Calculated properties

Crystal & Space group & Theory & Result \\
\hline
orthorhombic KBaGeP$_2$ & Fmmm & r2SCAN+rVV10 & calculated density 3.45 g/cm³; energy relative to competing phases 20 meV/atom; cohesive energy E$_c$ 3.62 eV per atom \\
orthorhombic Sr$_2$Ir$_5$B$_4$ & Fmmm & r²SCAN & V/N 14 Å3/atom \\
tetragonal PtBe$_2$ & I4/mmm & r²SCAN & calculated electronic band gap 0.0 eV \\
RhAgRb$_2$I$_6$ & P-3m1 & r2SCAN, of the electrons alone & refractive index anisotropy (Δn) 0.063; optical index n 2.179 \\
monoclinic K$_4$Hf$_3$Se$_{14}$ & C2/c & r2SCAN+rVV10 & heat of formation -1.1 eV per atom \\
HfTiCCl2 & P3m1 & r2SCAN+rVV10 & heat of formation -1.7 eV per atom \\
elpasolite K$_2$LiAlH$_6$ & - & r2SCAN+rVV10 & V/N 12 Å3/atom \\
monoclinic NaPb$_2$Br$_5$ & C2/c & r²SCAN & high-frequency dielectric constant ε$_∞$ (r2SCAN) 4.93 \\